Calculated properties

GaAlAs2 (space group P3m1) was studied in MS2 (remark: doubtful: it includes the strain energy of another functional's geometry), where its energy relative to the Pmc21 structure equals -1.54 meV/atom.